First-principles data

Within r2SCAN+rVV10, amorphous Si61Al39 oxynitride with 60% N (remark: a learned potential made the glass) is found to have a mass density of 2.962 g/cm3, a modulus of elasticity of 188 GPa, a mean cationic coordination number ⟨CN⟩ of 4.09, an average bond distance of 1.767 Å and an E_form of -1.85 eV per atom. Within DFT-r2SCAN, amorphous Ge₃₉Se₃₇As₂₄ (remark: a learned potential made the glass) is found to have a static dielectric constant of 19.8.